## Cl on O's site in amorphous In-Ga-Zn oxide (In:Ga:Zn = 10:1:1), mean over sites
r2SCAN results
remark: a learned potential made the glass; not checked against measurements; the sites that gave a value needn't be typical
energy of the oxygen vacancy filling reaction with half a molecule of Cl2 (defect charge 0 unfilled and +1 filled, Fermi level at the conduction band minimum, negative if favoured): -2.17 eV
energy of the oxygen vacancy filling reaction with half a molecule of Cl2 (defect charge +2 unfilled and +1 filled, Fermi level at the conduction band minimum, negative if favoured): -1.49 eV

## surface-hydroxylated hexagonal La2O3(0001) with a rearranged, OH-bearing structure, after replacement of 0.8 × 10¹⁴ OH/cm² with Cl, reaction OH(surface) + 1/2 Cl2(g) → Cl(surface) + 1/2 O2(g) + 1/2 H2(g), 1.20 nm^2 surface supercell
HSE06//r²SCAN+rVV10 results
remark: not checked against measurements
mean ΔE_rxn from zero up to this coverage: 0.25 eV

## amorphous indium gallium zinc oxide with an atomic ratio of In:Ga:Zn = 2:1:3, O atom (bonded to 2 In, 1 Ga and 1 Zn; 3.06 Å from the defect) at an O vacancy (charge +2; the missing O was bonded to 1 In, 1 Ga and 2 Zn; nearest metals Zn at 2.1 Å, Zn at 2.1 Å, In at 2.4 Å, Ga at 2.6 Å and In at 3.0 Å)
r2SCAN results
remark: not checked against measurements; a learned potential made the glass; without the cell's charged background, about 0.2 eV higher per unit of positive charge; with the core hole its sign may differ
initial-state contribution to the O 1s binding energy shift from the average over O atoms in the defect-free film: -0.03 eV
O 1s binding energy shift in the initial-state approximation, relative to the same atom without the defect: -0.07 eV

## the gas-phase dissociative ionization e⁻ + BCl3(OH2) → BCl2(OH2)⁺ + Cl + 2 e⁻
PBE0-D3(BJ)//ωB97X-D3(BJ) results
remark: not checked against measurements
thermodynamic threshold (T = 0 K): 10.62 eV

## self-trapped holes (a peroxide at charge +2) in amorphous In-Ga-Zn oxide (In:Ga:Zn = 1:1:4)
HSE06 (relaxed in HSE06) results
remark: a learned potential made the glass; not checked against measurements, and a related check on crystals missed
std. dev. of the (+2/0) CTL over VBM sites: 0.24 eV
std. dev. of the (+2/+1) CTL over VBM sites: 0.42 eV
std. dev. of the (+1/0) CTL over VBM sites: 0.13 eV
std. dev. over VBM sites of the (+2/0) CTL above the VBM: 0.22 eV
std. dev. over VBM sites of the (+2/+1) CTL above the VBM: 0.39 eV
std. dev. over VBM sites of the (+1/0) CTL above the VBM: 0.15 eV

## CoSi2 (cobalt disilicide) (Fm-3m, No. 225)
RPBE + defect scattering theory results
remark: not checked against measurements
specific residual resistivity of excess Co present as Co_i, per at.% at low concentration: 8.08 uOhm cm
residual resistivity per at.% excess Si in the dilute limit, with Si_Co antisite defects: 7.46 uOhm cm

## the gas-phase silylation Ga(CH3)3 + SiH4 → Ga(SiH3)(CH3)2 + CH4
transition-state theory with Eckart tunneling on r²SCAN-D4//ωB97X-D3(BJ) results
remark: not checked against measurements
log10 of the high-pressure-limit rate constant (cm³ molecule⁻¹ s⁻¹) at 100 °C: -28.9
log10 of the high-pressure-limit rate constant (cm³ molecule⁻¹ s⁻¹) at 200 °C: -25.6
log10 of the high-pressure-limit rate constant (cm³ molecule⁻¹ s⁻¹) at 300 °C: -23.3
log10 of the high-pressure-limit rate constant (cm³ molecule⁻¹ s⁻¹) at 400 °C: -21.6

## Nb3Al (triniobium aluminide) (Pm-3n, No. 223), O(i) center
PBEsol + defect scattering theory results
remark: not checked against measurements; the lattice has imaginary phonons in one or more functionals; may not be converged with the cell's size; may depend on the cell's size
dilute-limit defect resistivity per at.%: 53.0 μΩ cm per at.%

## ring opening of adsorbed cyclo[C(C)CCHCHCH] to adsorbed CHCHCHC(C)C on the mixed Ni/Si-terminated NiSi(111) surface
harmonic transition-state theory on rev-vdW-DF2 results
remark: this method missed its lab check on barriers
log10 k_b(300 °C) in s⁻¹, backward reaction: 7.0

## self-trapped holes (a peroxide at charge +2) in amorphous In-Ga-Zn oxide (In:Ga:Zn = 1:4:1), on atoms within a few Å of an O site at the top of the valence band, originally bonded to Ga at 1.86 Å, Zn at 2.01 Å, Zn at 2.03 Å, Zn at 2.19 Å
DD-PBE0 results
remark: a learned potential made the glass; not checked against measurements, and a related check on crystals missed; one site in one model
(2+/0) CTL below the CBM: 2.53 eV
(2+/0) CTL above the VBM: 1.60 eV

## gaseous CuMe2, name: dimethylcopper
r²SCAN-D4//ωB97X-D3(BJ) results
remark: not checked against measurements; the double hybrid and the other functionals disagree
vertical electron affinity: 1.07 eV
electron affinity E(optimized neutral) − E(optimized anion): 2.02 eV
vertical detachment energy (VDE) of the anion: 2.50 eV

## interstitial O2 molecule in a-InGaZnO of composition In:Ga:Zn = 3:1:1, vs. gas-phase O2, Fermi level set to the CB edge, site by a void, relaxed structure for q = 0: triplet O2, zero metal coordination on each O
DD-PBE0 results
remark: a learned potential made the glass; not checked against measurements, and a related check on crystals missed; without dispersion; one site in one model
E_form, charge state 0: 0.38 eV
E_form, charge state -1: -0.40 eV
E_form, charge state -2: -0.63 eV

## amorphous indium gallium zinc oxide with an atomic ratio of In:Ga:Zn = 1:3:2, Ga atom (bonded to 4 O; 3.50 Å from the defect) at an O vacancy (charge +2; the missing O was bonded to 1 In and 2 Ga; nearest metals Ga at 2.2 Å, In at 2.6 Å, Ga at 3.0 Å, Zn at 3.4 Å and In at 3.5 Å)
r2SCAN results
remark: such values missed their lab check; a learned potential made the glass; includes a lasting rearrangement of the glass
gallium-71 quadrupolar coupling C_Q: 14.9 MHz
EFG tensor asymmetry: 0.58

## sinoite (disilicon dinitride oxide), Cd(Si) center
r²SCAN with HSE06 band edges + a polaron self-interaction correction results
remark: the host's gap may be too narrow; the carriers probably lie mostly on the host's atoms
(-/2-) CTL above the VBM: 2.56 eV
(-/2-) CTL below the CBM: 4.06 eV

## bare Mo(110), ordered monolayer of the carboxylic acid C5H10O2 (R-COOH → RCOO* + ½ H2, R = butyl), 4.09 molecules per nm², 2 per cell
r²SCAN+rVV10 on rev-vdW-DF2 geometries results
remark: not checked against measurements; a carboxylate has bent over, and binds through its carbon too
energy change per molecule on reaction of the gas with the uncoated surface (negative if energy is released): -2.70 eV

## monoclinic hafnium oxide, nearest-neighbor Al(Hf)–F(O) pair, charge 0, on the O site with 3 Hf at 2.04 to 2.14 Å, atom: Al with 5 O at 1.84 to 2.02 Å and 1 F at 2.36 Å, part of the defect
PBEsol ΔSCF on r²SCAN geometries results
remark: such values missed their lab check, which had only other elements
ΔE_B(Al 2p) relative to Al_Hf (q = -1): 0.31 eV

## gaseous OsS, name: osmium monosulfide
ωB97X-D3(BJ) results
ZPE: 0.035 eV
ω_e: 570 1/cm

## 4H-silicon carbide (P63mc, No. 186), Hf(C) center, substitutional site 2b, coordination number 4 with Si ligands, mean bond length at the site 1.88 Å
HSE06 results
full width at half maximum of the emission band at 300 K for hole capture at charge +1: 0.38 eV

## Langmuir–Hinshelwood step cyclo[C(C)CHCHC(CC)CHCH](a) + O(a) → cyclo[C(C)CCHC(CC)CHCH](a) + OH(a) over Ru(0001)
rev-vdW-DF2 results
remark: not checked against measurements
ΔE_rxn (species adsorbed separately): 1.12 eV

## 1T-HfS2 (P-3m1), interstitial B
r²SCAN+rVV10 results
remark: the guest may have taken a host atom's site
Bader charge of the B atom in charge state +3: 1.76 e

## first intermediate in the aqueous cleavage of the Si-O bond of Si(CH3)(OH)2-OSiH3 (a cluster model of a low-k organosilicate) by two HF, 3 further explicit waters, etchant at 1 mol/L, its parts already together, associative path; at this point: adduct
B3LYP-D4/C-PCM results
Si-O bond distance (bond to the leaving group): 1.834 Å
new Si–F bond length: 1.742 Å
∠(new ligand–central atom–leaving group): 173 °

## reaction SiCl* + H* → HCl* + Si* on Si-terminated hexagonal MoSi2(10-11)
harmonic transition-state theory on rev-vdW-DF2 results
remark: this method missed its lab check on barriers
log10 of the forward rate constant in site⁻¹ s⁻¹ at 200 °C and unit coverages: -5.2
log10 of the forward rate constant in site⁻¹ s⁻¹ at 300 °C and unit coverages: -2.0
log10 of the forward rate constant in site⁻¹ s⁻¹ at 400 °C and unit coverages: 0.3
base-10 logarithm of the per-site reverse rate constant in s⁻¹ at 300 °C and unit coverages: 8.1

## isolated slab with 6 metal-atom layers built from bulk P21/c HfO2 in the (001) orientation, 2×1 cell, bare, doped with 1 La for Hf and 1 interstitial H per 53 Å² cell, dopants in the second cation layer
r²SCAN+rVV10 results
remark: this method missed its lab check; includes a lasting rearrangement of the host; includes a move of the H to the surface
ΔE_seg referenced to the film's central layers (negative if exothermic): -0.694 eV per La

## aqueous cleavage of the Si-O bond of Si(CH3)3-OSi(OH)3 (a cluster model of a silylated oxide or low-k film) by HF, 3 extra explicit H2O, [etchant] = 1 M, associative pathway
ωB97M-V/SMD//B3LYP-D4 results
remark: this method missed its lab check; the change with temperature is unreliable
Gibbs free energy barrier at 80 °C (largest rise from the reactants or any preceding minimum): 123.4 kJ/mol
log10 of the Eyring rate constant per bond (s⁻¹) at 80 °C and 1 M etchant: -5.4

## O vacancy in amorphous In–Ga–Zn–O with a cation ratio In:Ga:Zn of 1:1:2, realization no. 3 of the 162-atom cell
DD-PBE0 results
remark: a learned potential made the glass; not checked against measurements
energy separation E_C − E_T for the +2/0 transition between the lowest-energy sites of the two charge states: 0.15 eV

## freestanding Hf0.5Zr0.5O2 membrane with (100) faces and 6 cation layers, derived from the polar oIII polymorph (Pca2_1), (1×2) surface cell, no adsorbates, polar axis along [001], Hf and Zr on alternating planes
HSE06 on r²SCAN+rVV10 geometries results
remark: not checked against measurements; the k-mesh can miss a band edge
IP of the P+ surface: 8.12 eV
IE of the P⁻ face: 8.31 eV
electron affinity (EA) on the face with positive polarisation charge: 3.11 eV
electron affinity E_vac − E_C on the side with negative bound polarization charge: 3.30 eV
calculated band gap (counting any surface states): 5.01 eV

## gas-phase dissociation Si(OEt) → Si + OEt
PBE0-D3(BJ)//ωB97X-D3(BJ) results
remark: not checked against measurements; a structure keeps a stray imaginary mode
bond dissociation energy (BDE) at 0 K: 4.37 eV

## F-terminated wurtzite ZnO(10-10) with 11.9 F/nm², ligand transfer F* + SiCl3(CH3) → Cl* + SiFCl2(CH3), which hands Cl to a top Zn atom (originally bonded to 4 F and 1 O), 1.34 nm^2 surface supercell
rev-vdW-DF2//r²SCAN+rVV10 results
remark: not checked against measurements; the surface is metastable, as it has a lower form
ΔE_ads before reaction (negative if bound): -0.43 eV
reaction energy from the separated reactants to the separated products: -0.99 eV
energy change from the separated reactants to the products as adsorbed, desorption not included: -0.76 eV
desorption energy (E_des) of the gas-phase product: -0.23 eV

## the gas-phase dissociative electron attachment e⁻ + SbH2Br → SbHBr⁻ + H
PBE0-D3(BJ)//ωB97X-D3(BJ) results
remark: not checked against measurements
thermodynamic threshold (T = 0 K): 0.95 eV

## TiAl3 (titanium trialuminide) (I4/mmm, No. 139), vacancy-mediated Pt diffusion, substituting for Al, as a complex with a vacant Al site
optB86b-vdW on r²SCAN geometries results
remark: not checked against measurements; the host rearranges differently round the pair and the lone vacancy
E_b(solute–vacancy), with E_b > 0 for attraction: 0.46 eV

## Sn substitutional for Al at the θ-CuAl2 (211) twin boundary, area per solute atom of 0.74 nm²
RPBE results
remark: not checked against measurements
energy of the solute at its most stable segregation site minus that on a substitutional site in bulk CuAl2: -0.10 eV

## gas-phase ligand exchange Si(CH3)3(N(CH3)2) + SiH2Cl2 → SiCl(CH3)3 + SiH2ClN(CH3)2
transition-state theory with Eckart tunneling on PW6B95-D3(BJ)//ωB97X-D3(BJ) results
remark: not checked against measurements
log10 of the high-pressure-limit rate constant (cm³ molecule⁻¹ s⁻¹) at 100 °C: -27.7
log10 of the high-pressure-limit rate constant (cm³ molecule⁻¹ s⁻¹) at 200 °C: -25.4
log10 of the high-pressure-limit rate constant (cm³ molecule⁻¹ s⁻¹) at 300 °C: -23.8
log10 of the high-pressure-limit rate constant (cm³ molecule⁻¹ s⁻¹) at 400 °C: -22.7